Formula	System	Method	Remark	Desorption rate constant at 200 °C, log10(k/s⁻¹)	Desorption rate constant at 300 °C, log10(k/s⁻¹)	Desorption rate constant at 400 °C, log10(k/s⁻¹)
adsorbed AlHCl2 on Al/Sc-terminated Al3Sc(111)	-	detailed balance with unit sticking on rev-vdW-DF2	this method missed its lab check on binding energies	-0.8	2.2	4.2
SiH4 adsorbed on Si-terminated C54-TiSi2(111)	-	detailed balance with unit sticking on optB88-vdW//rev-vdW-DF2	the same calculation in rev-vdW-DF2 missed its lab check on binding energies; a pose with a barely broken bond is lower; some starts fell apart, so it may be short-lived	11.2	11.5	11.6
adsorbed Si3H8 on Si-terminated tetragonal MoSi2(112)	-	detailed balance with unit sticking on optB88-vdW//rev-vdW-DF2	the same calculation in rev-vdW-DF2 missed its lab check on binding energies	10.1	11.2	11.8
Hhfac adsorbed on Ir(111)	Hhfac: hexafluoroacetylacetone (enol)	detailed balance with unit sticking on rev-vdW-DF2	this method missed its lab check on binding energies	1.7	4.8	7.0
SiCl3OCH(CH2N(CH3)2)(CH3) adsorbed on the mixed Ni/Si-terminated NiSi(111) surface	-	detailed balance with unit sticking on rev-vdW-DF2	this method missed its lab check on binding energies	4.3	6.8	8.6
Al(CH3)F2 on the (0001) surface of ruthenium	-	detailed balance with unit sticking on RPBE//rev-vdW-DF2	the same calculation in rev-vdW-DF2 missed its lab check on binding energies; some starts fell apart, so it may be short-lived	11.4	12.3	13.0
Al(2,4-pentanedionato)(CH3)2 adsorbed on the (110) face of Mo	acac: acetylacetonate	detailed balance with unit sticking on optB88-vdW//rev-vdW-DF2	the same calculation in rev-vdW-DF2 missed its lab check on binding energies; some starts fell apart, so it may be short-lived	-10.7	-5.2	-1.4
AlH2(hfac) adsorbed on Rh(111)	hfac: hexafluoroacetylacetonate	detailed balance with unit sticking on rev-vdW-DF2	this method missed its lab check on binding energies; some starts fell apart, so it may be short-lived	-13.1	-7.4	-3.4
adsorbed Al(C2H5)2(CH3) on Al-terminated Al3Ta(110)	-	detailed balance with unit sticking on r2SCAN+rVV10//rev-vdW-DF2	the same calculation in rev-vdW-DF2 missed its lab check on binding energies	4.0	6.7	8.5
adsorbed cyclo[CH2CH2CH2CH2CHCH] on the Si-terminated Mo3Si(110) surface	-	detailed balance with unit sticking on optB88-vdW//rev-vdW-DF2	the same calculation in rev-vdW-DF2 missed its lab check on binding energies	9.4	10.6	11.3
Co(acac)2 adsorbed on Si-terminated CoSi2(111)	acac: acetylacetonate	detailed balance with unit sticking on r2SCAN+rVV10//rev-vdW-DF2	the same calculation in rev-vdW-DF2 missed its lab check on binding energies; may be bound too weakly, as this method favours another spin	-1.8	2.2	4.9